DFT results

crystal	space group	system	functional	remark	result	experiment
FeSi2	I4/mcm	-	RPA@PBEsol	not the ground state; doubtful: it includes the strain energy of another functional's geometry	ΔE_f -0.17 eV/atom	FeSi2 (Cmce): formation enthalpy -81.17 kJ/mol
ScTaB4	#71	-	PBEsol	-	ΔE_f -0.97 eV/atom	-
HfPd6Zn	#123	-	HISS	-	density of states within about 0.2 eV of the Fermi energy 0.356 states/eV per atom	-
MgZrNi4	#216	-	HSE06	-	lowest zone-centre optic mode frequency (negative when imaginary) 97.98 cm⁻¹	-
LaAu2Sn2	#11	-	PBEsol	-	ΔE_f -0.67 eV/atom	-
AuAlSSe	#6	lattice fixed to that of InAlSSe	LDA	-	density of states within about 0.2 eV of the Fermi energy 0.514 states/eV per atom	-
ZnAsInS4	Imma	-	PET-MAD-S 1.6+D3(BJ) (machine-learned potential)	-	bulk modulus K 76 GPa	-
Pb2CrSbO6	C2/m	-	LDA+U	-	maximum spin magnetic moment on a single atom 2.788 Bohr magnetons	-